Computed values

crystal; symmetry; system; theory; remark; result
monoclinic ZrO2; P21/c; Sb on Zr's site, charge +1, no free-carrier scattering, 1e20 defects/cm³, averaged over directions; HSE06 (partly with r2SCAN force constants) + T-matrix and Boltzmann transport; "the same calculation in r2SCAN missed its lab check on dopants that give free carriers; the defect's scattering is probably a little low; the host's anharmonic force constants fit less well than usual"; "lattice thermal conductivity at 200 K 13.5 W/(m K); lattice thermal conductivity at 400 K 7.14 W/(m K); lattice thermal conductivity at 600 K 5.14 W/(m K)"
Pt4 cluster adsorbed on clean MgO(100); -; not reacted with the substrate; GGA-PBEsol; "the same calculation in r2SCAN+rVV10 missed its lab check; the flat form isn't level"; energy of the heaped or upright form less the flat-lying form -1.69 eV
Cu at the Σ7 (0001) twist grain boundary in hcp Ru; -; substituting for Ru, 0.75 solute atoms per nm²; r2SCAN + Landauer transport; "this method missed its lab check on pure metals' clean boundaries; may not be converged"; "specific resistance added to the clean boundary's 0.007 fΩ m²; specific resistance 0.634 fΩ m²; mean electron reflection probability 51.7 %; Landauer conductance per area 0.8148 ×10¹⁵ S/m²"
moly disilicide; I4/mmm; self-supporting film (orientation (001), thickness 1.17 nm), 9 atomic planes, both sides ending in Si 1.29 Å above the adjacent Mo plane as cut, ordered F overlayer adsorbed on the upper side at 9.7 atoms nm⁻², current in the [110] direction at 300 K; PBEsol on rescaled r2SCAN geometries; not checked against measurements; "ballistic conductance per width 5.64 G₀/nm; ballistic conductance per cross-sectional area 0.374 ×10¹⁵ S/m²; ratio to the bulk's ballistic conductance per area 3.07; ratio to the bulk's conductivity (at the same constant relaxation time) 2.26; ratio to the clean film's ballistic conductance (along the same crystal direction) 1.44"
amorphous InGaZnO₄ quenched at 270 K/ps; -; "Ga atom (bonded to 4 O; 3.15 Å from the defect) at an O vacancy holding one H (charge -1; as H on metal; the missing O was bonded to 2 In and 1 Ga; nearest metals In at 1.8 Å, Ga at 2.1 Å, In at 2.4 Å, In at 3.5 Å and Ga at 3.5 Å)"; r²SCAN; "such values missed their lab check; a learned potential made the glass; it may ionize in a larger cell; metals trap two of the electrons, and in HSE06 such forms are almost never as stable as charge +1"; "quadrupole coupling C_Q of ⁷¹Ga 29.6 MHz; field-gradient asymmetry η 0.39"
H-terminated Si(100)-(2×1) (one H per dimer atom); -; "band of the umbrella of CH3 bonded to O (mixed with the antisymmetric deformation of CH3 bonded to O; 3 modes per cell) at the reacting site after the step Si-H* + Si(nPr)(OMe)3 → Si-Si(nPr)(OMe)2* + MeOH, 1.2 nm² surface cell"; GGA-PBEsol; "not checked against measurements; the product may have lower forms; rough, from few k-points"; infrared intensity (per cell, summed over both in-plane directions) 49 km/mol
the gas-phase dissociative ionization e⁻ + WF4(NH2) → WF3(NH2)⁺ + F + 2 e⁻; -; -; ωB97M-V//ωB97X-D3(BJ); not checked against measurements; thermochemical threshold energy at 0 K 13.08 eV
an isolated pair of neutral Ca and V atoms; -; lowest electronic state found, relative to the separate atoms; scalar-relativistic MP2; "not checked against measurements; less sure, as one determinant describes the pair poorly"; "interaction energy (1.6 Å apart) 5.776 eV; interaction energy (1.8 Å apart) 2.837 eV; interaction energy (2 Å apart) 1.636 eV; interaction energy (2.2 Å apart) 1.043 eV"
NH₂/NH-terminated β-Si₃N₄(0001) (6.0 NH₂ nm⁻², 6.0 NH nm⁻²); -; "gain peak (mostly the N-H stretch of hydrogen-bonded NH bonded to two Si; the lower in wavenumber of 2 such) in the infrared difference spectrum (after less before, reacting groups only, field normal to the surface, 20 cm-1 line width) of the step N-H* + SiMe2(NMe2)2 → N-SiMe2(NMe2)* + HNMe2, 1.5 nm² surface cell"; r2SCAN+rVV10; "such values missed their lab check in r2SCAN+rVV10; the product may have lower forms"; harmonic wavenumber 3320 cm-1
gas-phase dissociation ZnH(NMe2)⁻ → Zn(NMe2) + H⁻; -; -; ωB97M-V//ωB97X-D3(BJ); "not checked against measurements; the ion is at best metastable"; dissociation energy at 0 K 2.51 eV
two-atom system of uncharged C and Cr in free space; -; pair energy minus the sum of the isolated-atom energies, lowest state found; scalar-relativistic ωB97M-V; not checked against measurements; "interaction energy (0.1 Å apart) 10412.2 eV; interaction energy (0.125 Å apart) 7286.2 eV; interaction energy (0.15 Å apart) 5342.8 eV; interaction energy (0.2 Å apart) 3100.6 eV; interaction energy (0.25 Å apart) 1922.5 eV; interaction energy (0.3 Å apart) 1261.3 eV"
amorphous SiO₂ surface with an OH density of 4.1 nm⁻²; -; "reaction O-H* + MoO2Cl2 → O-MoO2Cl* + HCl at a full inhibitor layer of (dimethylamino)trimethylsilane (bound by SiMe3(NMe2) + H* → SiC3H9* + C2H7N; 2.8 per nm²), 1.45 nm² slab cell, gas phase at 10 Pa"; transition-state theory on rev-vdW-DF2//r2SCAN+rVV10; "not checked against measurements; one patch of a glass that a learned potential made; the slab has a lower form; with estimated vibrations"; "Arrhenius activation energy of the reaction from the adsorbed state (400 °C) 1.23 eV; log10 of the rate constant of the reaction from the adsorbed state in s⁻¹ (400 °C) 2.2; log10 of the reverse rate constant in s⁻¹ (400 °C) 7.8; log10 of the reaction probability per collision (400 °C) -12.5"
FeSi-type PdAl; -; -; r²SCAN; not checked against measurements; "ballistic conductance per area (across the (001) plane) 0.410 ×10¹⁵ S/m²; ballistic conductance per area (across the (110) plane) 0.399 ×10¹⁵ S/m²; ballistic conductance per area (across the (111) plane) 0.413 ×10¹⁵ S/m²; ballistic conductance per area (mean over all planes) 0.408 ×10¹⁵ S/m²"
trigonal LN; -; Mo on the Li site; r²SCAN; -; "distance from the Mo atom to its nearest neighbour, O (charge +5) 1.82 Å; displacement of the Mo atom from the lattice site (charge +5) 0.05 Å; distance from the Mo atom to its nearest neighbour, O (charge +4) 1.81 Å; displacement of the Mo atom from the lattice site (charge +4) 0.09 Å; distance from the Mo atom to its nearest neighbour, O (charge +3) 1.93 Å; displacement of the Mo atom from the lattice site (charge +3) 0.11 Å"
PbTa₃S₆; P6₃/mcm; r²SCAN geometry; r2SCAN with spin–orbit coupling; -; "product ρλ of resistivity and mean free path (constant mean free path, along a) 27.0 ×10⁻¹⁶ Ω m²; product ρλ of resistivity and mean free path (constant mean free path, along c) 505 ×10⁻¹⁶ Ω m²; product ρλ of resistivity and mean free path (constant mean free path, from the conductivity's mean over directions) 39.5 ×10⁻¹⁶ Ω m²"
amorphous In-Ga-Zn oxide (In:Ga:Zn = 1:1:2); -; "H atom (of a hydroxyl; nearest O at 0.966 and 2.81 Å; its O has Zn at 2.05 Å (which has 5 O), Zn at 2.06 Å (4 O), In at 2.37 Å (5 O)) at interstitial H (charge +1; as a hydroxyl; nearest metals Zn at 2.5 Å, Zn at 2.6 Å, In at 2.8 Å, Zn at 2.8 Å and Zn at 2.9 Å)"; LAK on r2SCAN geometries; "such values missed their lab check, which had only other elements; a learned potential made the glass"; "quadrupole coupling C_Q of ²H 0.308 MHz; field-gradient asymmetry η 0.01"